* Hf<sub>3</sub>TeO<sub>8</sub> [P2<sub>1</sub>/c, monoclinic]: DFT-r2SCAN E<sub>f</sub> -3.1 eV/atom
* Pt<sub>5</sub>Fe<sub>4</sub>B [P1, triclinic]: DFT-r2SCAN E<sub>f</sub> -0.2 eV/atom
* WMoSe3S [P-3m1]: HSE06+D3 E<sub>f</sub> -0.7 eV/atom
* YRh4B4 [P42/nmc]: DFT-r2SCAN E<sub>f</sub> -0.6 eV/atom
* Al<sub>5</sub>Pt<sub>4</sub>Ir<sub>8</sub>Sc<sub>9</sub>CsTe<sub>2</sub> [P3m1, trigonal]: DFT-r2SCAN E<sub>f</sub> -1.1 eV/atom
* ZnCo<sub>8</sub>V<sub>12</sub>Si<sub>3</sub> [R-3m, rhombohedral]: DFT-r2SCAN E<sub>f</sub> -0.2 eV/atom
* Bi<sub>8</sub>As<sub>8</sub>O<sub>23</sub> [P1, triclinic]: r²SCAN+rVV10 E<sub>f</sub> -1.3 eV/atom
* SnAl<sub>2</sub>In<sub>6</sub>ZnN<sub>10</sub> [P2<sub>1</sub>, monoclinic]: DFT-r2SCAN E<sub>f</sub> -0.4 eV/atom
* Ga<sub>2</sub>In<sub>2</sub>Ti<sub>7</sub>B<sub>8</sub> [Pmn2<sub>1</sub>, orthorhombic]: DFT-r2SCAN E<sub>f</sub> -0.8 eV/atom
* Ir<sub>3</sub>Os [P6<sub>3</sub>/mmc, hexagonal]: DFT-r2SCAN E<sub>f</sub> 0.1 eV/atom
* TiYGe [P4/nmm, tetragonal]: DFT-r2SCAN E<sub>f</sub> -0.8 eV/atom
* Zr<sub>3</sub>HfN<sub>2</sub> [P-3m1, trigonal]: DFT-r2SCAN E<sub>f</sub> -1.3 eV/atom
* Ag<sub>2</sub>GeTe<sub>3</sub> [Cc, monoclinic]: r²SCAN+rVV10 E<sub>f</sub> -0.1 eV/atom
* SrBa<sub>3</sub>Ge<sub>2</sub> [Pmc2<sub>1</sub>, orthorhombic]: DFT-r2SCAN E<sub>f</sub> -0.6 eV/atom
* PtNi<sub>8</sub>Sc<sub>3</sub> [R3m, rhombohedral]: DFT-r2SCAN E<sub>f</sub> -0.5 eV/atom
* Ta<sub>7</sub>AgS<sub>14</sub> [P6<sub>3</sub>/m, hexagonal]: DFT-r2SCAN E<sub>f</sub> -1.2 eV/atom
* SnGaSbO<sub>6</sub> [Cmmm, orthorhombic]: DFT-r2SCAN E<sub>f</sub> -1.8 eV/atom
* Ga<sub>2</sub>TeS [Pnnm, orthorhombic]: optB86b-vdW E<sub>f</sub> -0.5 eV/atom
* W<sub>3</sub>Hf<sub>2</sub>N<sub>6</sub> [P6<sub>3</sub>/mcm, hexagonal]: DFT-r2SCAN E<sub>f</sub> -1.0 eV/atom
* Ti<sub>35</sub>Hf<sub>12</sub>Si [Amm2, orthorhombic]: DFT-r2SCAN E<sub>f</sub> 0.0 eV/atom
* AlSr<sub>2</sub>LiAs<sub>2</sub>Se [P2/m, monoclinic]: DFT-r2SCAN E<sub>f</sub> -1.4 eV/atom
* Ba<sub>4</sub>NaKAs<sub>2</sub>O [I4/mcm, tetragonal]: r²SCAN+rVV10 E<sub>f</sub> -1.3 eV/atom
* MnSe [P63mc]: r²SCAN+rVV10 E<sub>f</sub> -0.9 eV/atom; vs observed: MnSe (α, Fm-3m): formation enthalpy -174.2 kJ/mol (298.15 K, weighted average of high-temperature measurements, vapour pressure and emf)
* BeSi<sub>2</sub>CN<sub>2</sub> [Cm, monoclinic]: DFT-HSE06 E<sub>f</sub> -0.9 eV/atom